{"compound": "S1 Se5 Ti1 W2", "system": "two-dimensional (2D) nanosheet", "method": "GGA-PBE", "electron affinity χ [eV]": 5.08}
{"compound": "rock-salt BaSe", "space_group": "Fm-3m", "system": "(001) surface, 10.0 Å film", "method": "PBE0@PBE", "electron affinity χ [eV]": 1.65, "experiment": "BaSe (cubic, Fm-3m): electron affinity = 0.95 eV (298 K)"}
{"compound": "Bi1 Li2 O6 Sb1", "space_group": "R3", "method": "GGA-PBE", "static εr": 13.0}
{"compound": "tetragonal BiOI", "space_group": "P4/nmm", "system": "two-dimensional (2D) nanosheet, 3 layers", "method": "PBE+D3(BJ)", "electron affinity χ [eV]": 4.72}
{"compound": "Ga1 In3 Se3 Te1", "space_group": "P3m1", "system": "substitutional Br impurity at the Se site (site 3 of 3), 1 in 12", "method": "PBE+D3(BJ)", "remark": "doubtful: the moment doesn't fit the electron count, so bands are partly filled on this k-mesh", "M_tot per cell [μ_B]": 0.556, "maximum site-projected spin moment [μ_B]": 0.024}
{"compound": "Sr3LaSi8", "space_group": "C222", "method": "GGA-PBEsol", "calculated Eg [eV]": 0.00}
{"compound": "ordered Ga₀.₂Al₀.₈P", "space_group": "R3m", "system": "(112̄0) face, 3.9 Å film", "method": "r²SCAN", "electron affinity χ [eV]": 3.71}
{"compound": "half-Heusler HfPdSn", "space_group": "F4̄3m", "system": "neutral antisite Pd on the Sn sublattice, 24-atom cell, from the pure elements", "method": "DFT-LDA", "ΔEf [eV]": 2.36}
{"compound": "SnSiO4", "space_group": "Cmmm", "system": "(010) surface, 9.8 Å film", "method": "HSE06@PBE", "calculated minimum direct band gap [eV]": 2.932}
{"compound": "Ge1 Hf1 O7 Y2", "space_group": "Cm", "system": "(0 1 0) face, 13.9 Å film", "method": "HSE06@PBE", "ionization potential (IP) [eV]": 6.94}
{"compound": "wurtzite InN", "space_group": "P63mc", "system": "(10-10) surface, 9.2 Å film", "method": "PBE+D3", "γ_surf [J/m2]": 1.41}
{"compound": "ordered InSe₀.₅S₀.₅", "space_group": "P6₃mc", "method": "MACE-MPA-0+D3(BJ) (machine-learned potential)", "minimum optical phonon frequency ω_min at the Γ point (imaginary modes negative) [cm^-1]": 23.87}
{"compound": "Co6 Ru1", "space_group": "C2/m", "method": "PET-OMat-S (machine-learned potential)", "remark": "without LO-TO splitting", "highest Γ-point phonon frequency [cm^-1]": 236}
{"compound": "N2 Ti1 W1", "space_group": "Imm2", "method": "r²SCAN", "a-axis length [angstrom]": 2.848, "unit cell dimension b [angstrom]": 5.580, "unit-cell edge length c [angstrom]": 4.959, "mass per unit volume [g/cm³]": 10.95, "mean distance to the closest neighbouring atom [angstrom]": 2.135, "average distance from Ti to its 6 nearest neighbors [angstrom]": 2.164}
{"compound": "NbSb5O6", "space_group": "I4/mmm", "method": "GGA-PBEsol", "atomic volume [Å³ per atom]": 16.2}
{"compound": "InGaSeTe", "space_group": "R3m", "system": "sheet, 1 layer", "method": "MACE-MPA-0+D3(BJ) (machine-learned potential)", "energy of cleavage [J/m2]": 0.39}
{"compound": "Bi5SbTe3Se6", "system": "sheet", "method": "r²SCAN", "mean distance to the closest neighbouring atom [angstrom]": 2.907, "thickness between the outermost atoms [angstrom]": 7.430, "a-axis length [angstrom]": 4.221, "unit cell dimension b [angstrom]": 21.98, "average distance from Te to its 3 nearest neighbors [angstrom]": 3.130, "average distance from Se to its 3 nearest neighbors [angstrom]": 2.903}
{"compound": "PbPTe3", "space_group": "R-3", "method": "DFT-LDA", "atomic volume [Å³ per atom]": 30.9}
{"compound": "Cu1 Ga1 S2", "space_group": "Pmn2₁", "system": "(1 0 0) face, 3.8 Å film", "method": "PET-MAD-S 1.6 (machine-learned potential)", "γ_surf [J/m2]": 0.36}
{"compound": "Ge1 Ni2 Si1 Ti2", "space_group": "Pmn2₁", "method": "GGA-PBE", "formation energy per atom [eV/atom]": -0.76}
{"compound": "B2 Hf1 Ta1", "space_group": "P4/mmm", "method": "r²SCAN", "a-axis length [angstrom]": 3.318, "unit-cell edge length c [angstrom]": 4.688, "mass per unit volume [g/cm³]": 12.26, "mean distance to the closest neighbouring atom [angstrom]": 2.344, "smallest interatomic separation [angstrom]": 2.344}
{"compound": "Ge3Si", "space_group": "P3m1", "system": "As substituting for Ge (site 2 of 6), 4.17% As", "method": "GGA-PBEsol", "calculated electronic gap between occupied and empty levels [eV]": 0.000}
{"compound": "ordered Sn₀.₅Ge₀.₅", "space_group": "Imm2", "method": "GGA-PBE", "atomic volume [Å³ per atom]": 29.9}
{"compound": "Al1 Ga6 In1 Sb8", "space_group": "F4̄3m", "method": "PET-OMAD-S+D3(BJ) (machine-learned potential)", "formation energy per atom [eV/atom]": -0.04}
{"compound": "As1 In1", "space_group": "P3m1", "system": "neutral In interstitial, 36-atom cell, As-rich", "method": "PET-OMat-S+D3(BJ) (machine-learned potential)", "ΔEf [eV]": 1.77}
{"compound": "ordered GeS₀.₅Se₀.₅", "space_group": "P2₁/m", "system": "two-dimensional (2D) nanosheet, 1 layer", "method": "r²SCAN", "electron affinity χ [eV]": 3.26}
{"compound": "SiC", "space_group": "Ama2", "system": "(100) surface, 8.6 Å film", "method": "r²SCAN", "remark": "doubtful: it includes the strain energy of another functional's geometry", "γ_surf [J/m2]": 0.27, "experiment": "SiC (phase not stated): mean surface energy = 2.8 J/m² (ceramic)"}
{"compound": "B2 N1 P1", "space_group": "P3m1", "system": "(112̄0) face, 5.8 Å film", "method": "HSE", "calculated Eg [eV]": 1.67}
{"compound": "InSe", "space_group": "R3m", "system": "sheet, 2 layers", "method": "HSE06@PBE", "ionization potential (IP) [eV]": 6.00}
{"compound": "theta-Al₂O₃", "space_group": "C2/m", "system": "(1 0 0) face, 11.6 Å film", "method": "GGA-PBE", "γ_surf [J/m2]": 0.61, "experiment": "Al2O3 (phase not stated): mean surface energy = 0.9 J/m²"}
{"compound": "ordered MoGe₀.₅Si₁.₅", "space_group": "Amm2", "system": "substitutional In impurity at the Si site (next to 3 Ge, 5 Mo and 2 Si), 5.56% In", "method": "GGA-PBEsol", "density of states N(E) averaged over approximately EF ± 0.4 eV [states/eV per atom]": 0.181}
{"compound": "Ge1 N2 Zn1", "space_group": "R3̄m", "system": "(101̄0) face, 3.5 Å film", "method": "GGA-PBE", "γ_surf [J/m2]": 1.28}